DFT results

Within r2SCAN, rhombohedral ScF<sub>3</sub> (R-3c, #167) is found to have an effective mass of electrons of 1.90 m0.
Within r²SCAN+rVV10, C<sub>9</sub>H<sub>10</sub>N<sub>4</sub>O<sub>2</sub>S (P-1, #2) is found to have an effective mass of electrons of 9.20 m0.